Calculated properties

[DFT-HSE06] orthorhombic B4HfV (space group Pmma), 2 + 2 superlattice: D(E) averaged from about 0.4 eV below to about 0.4 eV above E_F = 0.266 states/eV per atom